Simulation summary

HSE06 + Boltzmann transport with a constant mean free path predicts that the Al-Re compound Al6Re (Cmcm) (r2SCAN structure, axes b < a < c) (remark: the same calculation in r2SCAN missed its lab check; the mean Hall coefficient's sign depends on the scattering that is assumed; so anisotropic that a polycrystal's value can lie far from the mean) has an ordinary weak-field Hall coefficient at 295 K (negative if electron-like) (field along a) of -1.67 ×10⁻¹⁰ m³/C, an ordinary weak-field Hall coefficient at 295 K (negative if electron-like) (field along b) of -1.89 ×10⁻¹⁰ m³/C, an ordinary weak-field Hall coefficient at 295 K (negative if electron-like) (field along c) of -1.29 ×10⁻¹⁰ m³/C and an ordinary weak-field Hall coefficient at 295 K (negative if electron-like) (averaged over directions) of -1.61 ×10⁻¹⁰ m³/C. PBEsol on r2SCAN+rVV10 geometries gives a wurtzite-phase Al0.67Sc0.33N (0001) layer between two grounded Ta-terminated TaC (111) contacts (8 cation planes thick, ordered alloy with zigzag chains of the rarer cation, rock-salt TaC strained to fit the film, abrupt single-domain model) (remark: the same calculation in r2SCAN+rVV10 missed its lab check; carriers spilled into the film in r2SCAN+rVV10, so barriers and fields reflect a pinned band edge, not the interface; includes any change in the interface's bonding) a change in the electron barrier on polarization switching (pointing away from the electrode minus toward it) of 1.11 eV. HSE06 predicts that wurtzite AlN with Be on 4.17% of the cation sites and Hf on 4.17% of the cation sites (stress-free, one quasi-random Al44Be2Hf2N48 cell) (remark: the same calculation in r2SCAN+rVV10 missed its lab check) has an electromechanical coupling kt² of 8.4 %. ωB97M-V/SMD//B3LYP-D4 predicts that the aqueous cleavage of the Ge-O bond of Ge(OH)3-OSiH3 (a cluster model of SiGe's oxide) by HF2⁻ with NH4⁺ (3 further explicit waters, etchant at 1 mol/L, its parts already together, associative path) (remark: this method missed its lab check; in ωB97M-V/SMD it lies below a neighboring minimum, so is no barrier from that side) has a Gibbs energy of the second transition state relative to the separated reactants (H transfer, 25 °C) of 13.8 kJ/mol. rev-vdW-DF2 gives Ta(HCl)NCl4 adsorbed on the N termination of epsilon-TaN(10-11) (remark: some starts fell apart, so it may be short-lived) a net Bader charge on the adsorbate of -1.35 e, a work function change on adsorption (one adsorbate per 1.12 nm²) of 0.07 eV and a highest harmonic wavenumber of the adsorbate of 2737 cm-1. B2GP-PLYP-D3(BJ)//ωB97X-D3(BJ) predicts that dissociative electron attachment to gas-phase GaH2(OH) forming OH⁻ and GaH2 (remark: not checked against measurements) has a thermochemical threshold energy at 0 K of 2.89 eV. ωB97X-D3(BJ) gives the reaction of SiH4 with HI to form SiH3I and H2 in the gas phase an activation entropy at 298 K and 1 bar (from separated reactants, singlet path) of -113.6 J/(mol K) and a zero-point contribution to the activation enthalpy (from separated reactants, singlet path) of 7.0 kJ/mol. r2SCAN ΔSCF on r2SCAN+rVV10 geometries predicts that a Cl atom (bonded to Al, and to Al of the surface) of intact adsorbed AlMe2Cl on bare Al(111) slab (coverage 0.91 per nm²) (remark: its lab check passed, but had no case like this) has a core-level Cl 2p3/2 binding energy (from the Fermi level, calibrated to one measured line) of 199.25 eV. r2SCAN + transition-state theory with a kT/h prefactor gives a C dangling bond (backed by three Si, a C adatom over a second-layer C) near the interface of nitrided SiO2 on the polar faces of 4H-SiC (0.5 Å into the amorphous SiO2 from interface 1, the Si face, (0001), of 4H-SiC against nitrided SiO2, total charge +1, reaction: C-H + H on an anion → bare C + H2) (remark: one path at one site in one model; the bonds that change differ from those named; an end point may not be fully relaxed; more than one step, with one saddle converged; the same calculation in HSE06 missed its lab check) a log10 of the zero-point-corrected reverse rate per second (at 125 °C) of 0.3 and a log10 of the zero-point-corrected reverse rate per second (at 400 °C) of 5.7. PBEsol ΔSCF on HSE06 geometries predicts that a Hf atom (bonded to 6 O at 1.98 to 2.27 Å; 2.5 Å into the amorphous HfO2 from the interface) in a stack of amorphous HfO2 on amorphous InGaZnO4 (remark: atoms' shifts narrowly missed their lab check; one small model of the interface; the frozen core made Hf's shifts 21% too large in test molecules) has a core-level Hf 4f binding-energy shift (relative to the mean line inside the amorphous HfO2) of 0.07 eV, an initial-state part of the Hf 4f shift (relative to the mean line inside the amorphous HfO2) of 0.07 eV and a final-state (screening) part of the Hf 4f shift (relative to the mean line inside the amorphous HfO2) of 0.00 eV. HSE06 (partly with r2SCAN force constants) + T-matrix and Boltzmann transport gives the point defect O_C in C (Fd-3m) (charge -1, 1 unpaired electron, no free-carrier scattering, 1e20 defects/cm³) (remark: the same calculation in r2SCAN missed its lab check on dopants that give free carriers; leaves out scattering by the defect's spin or reorientation; rough, as its spin state depends on the k-points) a reduction of the lattice thermal conductivity at 300 K of 70 % and an added thermal resistivity at 300 K of 0.91 m K/kW. r2SCAN+rVV10 gives the reaction SiCl4(g) → SiCl3* + Cl* (dissociative adsorption) at two neighbouring top atoms (bare C and bare C) on otherwise H-passivated 4H-SiC(000-1) (0.98 nm² cell) a length of the new Si-C bond in the product of 1.87 Å and a length of the new Cl-C bond in the product of 1.83 Å.